First-principles data

formula  system  functional  remark  O K-edge absorption cross section at the 1st of 4 peaks [Mb]  O K-edge XAS peak cross-section (peak 2 of 4) [Mb]  σ_peak (O K-edge XAS, peak 3 of 4) [Mb]  peak absorption cross section σ_peak at the oxygen K edge (4th peak out of 4) [Mb]
InGaZnO4 in a low-density amorphous state at 4.75 g/cm³  O atom (neighbours Zn at 1.83 Å (which has 3 O), In at 2.15 Å (6 O), In at 2.20 Å (6 O)), defect-free, quenched sample 8, 1 eV broadening, energy scale calibrated to ZnO's measured peak  r²SCAN with a full core hole  not checked against measurements; a learned potential made the glass  0.96  0.80  0.53  0.49